Computed values

NbPd₂Pt (space group No. 139) by RPA@r²SCAN => energy of mixing from NbPd3 and NbPt3 in the I4/mmm structure -1.905 meV/atom